{"compound": "isolated-molecule transition state of the protolysis SiH3N(CH3)2 + CH3SH → SiH2(N(CH3)2)(SCH3) + H2", "system": "reaction path with spin multiplicity 1", "method": "ωB97X-D3(BJ)", "Si···H separation in the bond undergoing cleavage [angstrom]": 1.77, "MBO(Si–H) for the breaking bond": 0.40, "H···S separation in the bond undergoing cleavage [angstrom]": 1.74, "MBO(H–S) for the breaking bond": 0.33, "distance between the Si and S atoms of the bond being made [angstrom]": 2.45, "Mayer bond index for the forming Si-S bond": 0.64}
{"compound": "fourth transition state in the aqueous cleavage of the Si-H bond of SiH2(NH2)-H (a cluster model of hydrogen-rich nitride or polysilazane) by OH⁻", "system": "3 further explicit waters, etchant at 1 mol/L, associative path; at this point: Si-H breaks", "method": "B3LYP-D4/C-PCM", "Si(central)–H(leaving) bond length [angstrom]": 2.293, "modulus of the imaginary frequency ωi [cm^-1]": 373}